First-principles data

| compound | system | theory | remark | result |
|---|---|---|---|---|
| unpassivated silicon (100) in the p(2×2) tilted-dimer structure | C atom (in C6H7; bonded to 3 C, and to Si of the surface) of reacted Pt(MeCp)Me3 (split into C8H13Pt (on Si) and CH3 (on Si)), adsorbed at a surface density of 0.85 × 10¹⁴ per cm² | HSE06 ΔSCF on r2SCAN+rVV10 geometries | its lab check passed, but had no case like this; other products may be lower | binding energy Eb of the carbon 1s level with respect to the vacuum level of the surface without adsorbates (calibrated to one measured line) 289.89 eV |
| dehydrated amorphous SiO₂ with strained, exposed Si sites and 1.4 free OH/nm² | C atom (bonded to 2 H, O and C) of intact adsorbed SiMe3(OEt), adsorbed at a surface density of 0.69 × 10¹⁴ per cm² | r2SCAN ΔSCF on r2SCAN+rVV10 geometries | its lab check passed, but had no case like this; one small patch, and a learned potential made the glass; the surface is metastable, as it has a lower form | binding energy Eb of the carbon 1s level with respect to the vacuum level of the surface without adsorbates (calibrated to one measured line) 292.97 eV |
| clean Cu(111) | C atom (bonded to 3 H and C) of intact adsorbed EtCOOH, adsorbed at a surface density of 1.14 × 10¹⁴ per cm² | RPBE ΔSCF on r2SCAN+rVV10 geometries | its lab check passed, but had no case like this; the hole is probably overscreened in this small cell; a charge-transfer final state, so the main line may lie higher | binding energy of the C 1s photoemission line (zero at the Fermi level, calibrated using one measured line) 285.91 eV |
| clean Mo(110) | C atom (bonded to H and 2 C, and to Mo of the surface; one of 2 alike) of intact adsorbed Pt(MeCp)Me3, adsorbed at a surface density of 0.89 × 10¹⁴ per cm² | r2SCAN ΔSCF on r2SCAN+rVV10 geometries | its lab check passed, but had no case like this; partly dissociated, with a bond stretched by over 18% | binding energy of the C 1s photoemission line (zero at the Fermi level, calibrated using one measured line) 283.56 eV |
| gaseous triethoxyarsine (As(OEt)3) | C atom (bonded to 3 H and C; one of 3 alike), free molecule | RPBE ΔSCF on r2SCAN+rVV10 geometries | its lab check passed, but lacked some of these elements | C 1s core ionization energy (vacuum-level reference, calibrated using one measured peak) 290.52 eV; ΔBE(C 1s) vs. gas-phase CH₄ (reference C bonded to 4 H) -0.32 eV |
| clean Ru(0001) | C atom (bonded to 2 H, C and I) of intact adsorbed EtI, adsorbed at a surface density of 0.99 × 10¹⁴ per cm² | r2SCAN ΔSCF on r2SCAN+rVV10 geometries | its lab check passed, but had no case like this; at best metastable, as a reacted form is lower | binding energy of the C 1s photoemission line (zero at the Fermi level, calibrated using one measured line) 283.91 eV |
| hydroxyl-terminated α-Al₂O₃(0001) at a bridging OH coverage of 15.3 nm⁻² | C atom (in CH3O3S, which has no bond to the surface; bonded to 3 H and S) of reacted MeSO3H (split into CH3O3S (with no bond to the surface) and H (on O)), adsorbed at a surface density of 0.73 × 10¹⁴ per cm² | HSE06 ΔSCF on r2SCAN+rVV10 geometries | its lab check passed, but had no case like this; other products may be lower | binding energy Eb of the carbon 1s level with respect to the vacuum level of the surface without adsorbates (calibrated to one measured line) 290.11 eV |
| hydroxylated monoclinic HfO2(-111), with 2.3 terminal OH and 2.3 bridging OH per nm² | C atom (bonded to 2 H and 2 C; C-C 1.53 to 1.54 Å) of intact adsorbed BuPO3H2, coverage 0.76 per nm² | r2SCAN ΔSCF on r2SCAN+rVV10 geometries | its lab check passed, but had no case like this; at best metastable, as a reacted form is lower | binding energy Eb of the carbon 1s level with respect to the vacuum level of the surface without adsorbates (calibrated to one measured line) 290.14 eV |
| bare amorphous InGaZnO₄ substrate | C atom (in CH3; bonded to 3 H, and to In of the surface) of reacted (3-dimethylaminopropyl)dimethylindium (split into C6H15InN (on O) and CH3 (on In)), adsorbed at a surface density of 0.86 × 10¹⁴ per cm² | r2SCAN ΔSCF on r2SCAN+rVV10 geometries | its lab check passed, but had no case like this; one small patch, and a learned potential made the glass; other products may be lower | binding energy Eb of the carbon 1s level with respect to the vacuum level of the surface without adsorbates (calibrated to one measured line) 289.50 eV |
| bare Co(0001) | C atom (in C5O5W; bonded to O and W; one of 3 alike) of reacted W(CO)6 (split into C5O5W (on Co) and CO (on Co)), coverage 1.19 per nm² | PBEsol ΔSCF on r2SCAN+rVV10 geometries | its lab check passed, but had no case like this; other products may be lower | binding energy of the C 1s photoemission line (zero at the Fermi level, calibrated using one measured line) 285.68 eV |
| bare (100) face of TiN | C atom (bonded to 3 H and O) of intact adsorbed SiMe3(OMe), adsorbed at a surface density of 0.86 × 10¹⁴ per cm² | PBEsol ΔSCF on r2SCAN+rVV10 geometries | its lab check passed, but had no case like this; the hole is probably overscreened in this small cell | binding energy of the C 1s photoemission line (zero at the Fermi level, calibrated using one measured line) 287.53 eV |
| clean Rh(111) | C atom (in C2H6Si; bonded to 3 H and Si; one of 2 alike) of reacted SiMe3Cl (split into C2H6Si (on Rh), CH3 (on Rh) and Cl (on Rh)), adsorbed at a surface density of 1.01 × 10¹⁴ per cm² | PBEsol ΔSCF on r2SCAN+rVV10 geometries | its lab check passed, but had no case like this; other products may be lower | binding energy of the C 1s photoemission line (zero at the Fermi level, calibrated using one measured line) 283.52 eV |